Q: What does PBEsol give for La4Sc2O9 [P3m1] (on the lattice of La4Y2O9)?
A: The average nearest-neighbor distance is 2.271 angstrom and the mean bond length between the Sc site and its 4 nearest neighbours is 2.161 angstrom.

Task: estimate the HSE06 result for HgCN2 [R-3m] (on the lattice of CdCN2).
Answer: average nearest-neighbor distance 1.514 angstrom and mean bond length between the Hg site and its 6 nearest neighbours 2.388 angstrom

Q: What does PBEsol give for MnInGaTe₄ [I4̄] (in the unit cell of MgInGaTe₄)?
A: The average nearest-neighbor distance is 2.685 angstrom and the mean bond length between the Mn site and its 4 nearest neighbours is 2.713 angstrom.

Q: What does r2SCAN give for HfRh2Pt [P4/mmm] (on the lattice of HfRh2Ni)?
A: The average nearest-neighbor distance is 2.705 angstrom and the mean bond length between the Pt site and its 12 nearest neighbours is 2.724 angstrom.

Task: estimate the r2SCAN result for SrAu₂SiSSe₃ [P1] (in the unit cell of SrAg₂SiSSe₃).
Answer: average nearest-neighbor distance 2.403 angstrom and mean bond length between the Au site and its 5 nearest neighbours 2.733 angstrom

Q: What does r2SCAN give for OsGe [P213] (on the lattice of OsSi)?
A: The average nearest-neighbor distance is 2.414 angstrom and the mean bond length between the Ge site and its 4 nearest neighbours is 2.440 angstrom.

Q: What does r2SCAN give for HfPt2Si2 [I4/mmm] (on the lattice of HfNi2Si2)?
A: The average nearest-neighbor distance is 2.316 angstrom and the mean bond length between the Pt site and its 4 nearest neighbours is 2.314 angstrom.

Q: What does r2SCAN give for HfAuLi₂ [F4̄3m] (in the unit cell of HfAuZn₂)?
A: The average nearest-neighbor distance is 2.785 angstrom and the mean bond length between the Li site and its 8 nearest neighbours is 2.785 angstrom.

Q: What does HSE06+D3 give for HgO [P3221] (+0.8% uniaxial strain along [0001]) (remark: doubtful: two programs disagree under rVV10)?
A: The average nearest-neighbor distance is 2.030 angstrom, the minimum first-shell coordination distance d_min of O is 2.030 angstrom and the longest O bond length in the first coordination shell is 2.030 angstrom.

Q: What does r2SCAN give for Cr2Co [Fd-3m] (-1.5% biaxial strain in the (111) plane, other dimensions held)?
A: The average nearest-neighbor distance is 2.382 angstrom, the minimum first-shell coordination distance d_min of Cr is 2.249 angstrom and the longest Cr bond length in the first coordination shell is 2.272 angstrom.

Q: What does r2SCAN give for LiNbO3-type zinc metatitanate (+1.6% strain along the [11̄00] axis, no transverse cell relaxation)?
A: The average nearest-neighbor distance is 1.892 angstrom, the minimum first-shell coordination distance d_min of O is 1.856 angstrom and the longest O bond length in the first coordination shell is 2.268 angstrom.

Q: What does r2SCAN give for ordered In₀.₂₅Ga₀.₇₅P₀.₅As₀.₅ [Pm] (in the unit cell of InGa₃P₂Sb₂)?
A: The average nearest-neighbor distance is 2.521 angstrom and the mean bond length between the As site and its 4 nearest neighbours is 2.593 angstrom.

Task: estimate the r2SCAN result for Cs₂TiBr₅I [I4mm] (+1% equibiaxial strain in (110), other strain components zero).
Answer: average nearest-neighbor distance 2.859 angstrom, minimum first-shell coordination distance d_min of Cs 3.907 angstrom and longest Cs bond length in the first coordination shell 3.930 angstrom

Task: estimate the r2SCAN result for HfTa₂W₃C₆ [P4/mmm] (in the unit cell of HfTa₂Nb₃C₆).
Answer: average nearest-neighbor distance 2.232 angstrom and mean bond length between the W site and its 6 nearest neighbours 2.250 angstrom

Q: What does r2SCAN give for ordered Zr₀.₅Ti₀.₅CoCuIn [P4̄m2] (+1.6% equibiaxial strain in (110), other strain components zero)?
A: The average nearest-neighbor distance is 2.688 angstrom, the minimum first-shell coordination distance d_min of In is 2.656 angstrom and the longest In bond length in the first coordination shell is 3.173 angstrom.

Task: estimate the r2SCAN result for ordered AlAs₀.₇₅Sb₀.₂₅ [R3m] (in the unit cell of Ga₄As₃Sb).
Answer: average nearest-neighbor distance 2.474 angstrom and mean bond length between the Al site and its 4 nearest neighbours 2.508 angstrom